At the r2SCAN+rVV10 level, calcium indium tin bromide (CaIn<sub>2</sub>SnBr<sub>6</sub>) (#146) shows a mean Bader charge on calcium atoms of 1.56 e, a mean Bader charge on indium atoms of 0.75 e, a mean Bader charge on tin atoms of 1.23 e and a mean Bader charge on bromine atoms of -0.72 e. At the r2SCAN+rVV10 level, C<sub>16</sub>H<sub>22</sub>O<sub>14</sub>P<sub>4</sub>Pr<sub>2</sub> (#2) shows a d<sub>NN</sub>(H–O) of 0.98 Å, a d<sub>NN</sub>(H–C) of 1.08 Å, a shortest C–C distance of 1.39 Å, a d<sub>NN</sub>(P–O) of 1.50 Å and a d<sub>NN</sub>(Pr–O) of 2.33 Å.